Calculated properties

With r2SCAN meta-GGA, we obtain for the (-111) surface of CdAuO2 (space group P-1) a surface energy σ of 0.71 J/m².
With r2SCAN meta-GGA, we obtain for Y3Ge3Si2 (space group P-62m, hexagonal) an enthalpy of formation of -0.75 eV per atom.
Calculations on the (01-13) face of Sc4C (space group P-3m1, trigonal) with r2SCAN meta-GGA (remark: perhaps lowered by a distortion) yield a surface energy σ of 1.19 J/m².
Calculations on Y3Ru2Hg (space group P-3m1, trigonal) with r²SCAN+rVV10 yield a theoretical density of 8.81 g/cm^3, an E_compound − E_competing phases of 65 meV per atom, a cohesive energy per atom of 4.91 eV per atom and a total density of states (TDOS) at EF of 0.52 per eV per atom.
Calculations on GeSi2O6 (space group C2/c, monoclinic) with r2SCAN meta-GGA yield an average volume per atom of 14.4 A^3/atom.
Calculations on In5GeSb3Te (space group P1) with r²SCAN+rVV10 yield an average volume per atom of 33.7 A^3/atom.
Calculations on the (112) face of HfNb2Mo (space group Immm, orthorhombic) with r2SCAN meta-GGA yield a workfunction of 4.48 eV.
Calculations on cubic double perovskite barium zinc tungstate (temperature: 300, mass of: W, mass: 92.9) with Boltzmann equation in r²SCAN, with W's mass set to 92.9 yield a relative coherence contribution to the lattice thermal conductivity at 300 K (BTE, r2SCAN, one element's mass changed) of 8.00 %, a Γ_4ph/Γ_total of heat-carrying phonons at 300 K (r2SCAN, BTE, mass of one element changed) of 11.6 %, a phonon mean free path at 50% cumulative lattice thermal conductivity at 300 K (BTE, r2SCAN, one element's mass changed) of 11.5 nm, a lattice thermal conductivity along the a axis at 300 K from the Boltzmann transport equation in r2SCAN with the atomic mass of one element changed of 4.31 W/(m K), a b-axis lattice thermal conductivity at 300 K (BTE, r2SCAN) with the atomic mass of one element changed of 4.31 W/(m K) and a lattice thermal conductivity along the c axis at 300 K (BTE, r2SCAN, one element's mass modified) of 4.31 W/(m K).